Simulation summary

Q: What does MS2 give for an ultrathin sheet of SnPtSe<sub>4</sub> [No. 12] (1L)?
A: The electron band mass is 0.45 m₀.

Q: What does TASK give for TiRuFeGe [No. 216] (remark: doubtful)?
A: The electron band mass is 1.14 m₀.